DFT results

Q: What does transition-state theory on optB88-vdW//r2SCAN+rVV10 (no better than guessing on published processes) give for the initial uptake of HfCl4 with no inhibitor on bare Cu(111) versus hydroxylated rutile SnO2(110), with 4.7 terminal OH and 4.7 bridging OH per nm² (precursor at 10 Pa) (remark: r2SCAN+rVV10 missed its lab check on sticking probabilities; first steps on ideal surfaces, not a film's selectivity; the limits are for a further step that takes 1 s or no time; this approach missed its lab check on selectivity; uptake on SnO2 may be too high)?
A: The lower bound on the uptake rate on Cu(111) relative to that on SnO$_2$ at 150 °C, as log10 is -8.1, the lower bound on the uptake rate on Cu(111) relative to that on SnO$_2$ at 250 °C, as log10 is -9.6, the lower bound on the uptake rate on Cu(111) relative to that on SnO$_2$ at 350 °C, as log10 is -10.6, the upper bound of log_10(r_Cu(111)/r_SnO$_2$), r = uptake rate, at 150 °C is 0.0, the upper bound of log_10(r_Cu(111)/r_SnO$_2$), r = uptake rate, at 250 °C is 0.0 and the upper bound of log_10(r_Cu(111)/r_SnO$_2$), r = uptake rate, at 350 °C is 0.0.

Q: What does r2SCAN+rVV10 give for MoO2Cl2 adsorbed on a full inhibitor layer of iodoethane (bound by EtI → C2H5* + I*; 1.7 per nm²), less one molecule per cell, on bare TiN(100) (1.78 nm² cell) (remark: not checked against measurements; its electronic state is in doubt; the inhibitors move aside, over an unknown barrier)?
A: The adsorption energy for molecular (undissociated) adsorption, negative if favorable is -4.53 eV.

Q: What does HSE06-D3(BJ)//r2SCAN+rVV10 give for H2 adsorbed on Si(100)-(2×1), with one H on each dimer atom, carrying the product of Si-H* + Ru(C6H6)(chd) → Si-Ru(C6H6)(chd·H)* (1.18 nm² cell) (remark: not checked against measurements)?
A: The adsorption energy for molecular (undissociated) adsorption, negative if favorable is -0.10 eV.

Task: estimate the rev-vdW-DF2//r2SCAN+rVV10 result for the reaction Mo(C6H6)* + H2 → Mo(H2)* + C6H6 on amorphous WO3 with 4.1 OH per nm² (a model of tungsten's native oxide), carrying the product of Mo(C6H6)2 → Mo(C6H6)* + C6H6 (1.46 nm² cell) (remark: not checked against measurements; one patch of a glass that a learned potential made; the precursor's own reaction is doubtful; the reference surface relaxed to a lower form).
Answer: overall reaction energy, separated reactants to separated products 1.14 eV